1. bixbyite In2O3 (space group Ia-3), Hf on In's site next to interstitial F, charge +1, spin 1/2, on the In site with 6 O at a mean 2.19 Å, about C1 symmetry, nucleus: F with 1 Hf at 2.07 Å, 1 In at 2.17 Å and 1 O at 2.23 Å, part of the defect, 2.23 Å from the atom with the most spin: r2SCAN on HSE06 geometries (remark: a lower, rearranged state exists) net spin within the atom's Voronoi cell 0.077 electrons
2. 4H-carborundum, Se incorporated on the C sublattice, 4H polytype, charge +1, spin 1/2, on the hexagonal site of C, about Cs symmetry, nucleus: C with 4 Si at 1.87 to 1.89 Å, 3.17 Å from the atom with the most spin: DFT-HSE06 net spin within the atom's Voronoi cell 0.023 electrons, N_s↑ − N_s↓ in the atom's PAW sphere 0.003 electrons, spin-up minus spin-down p occupation in the atom's PAW sphere 0.005 electrons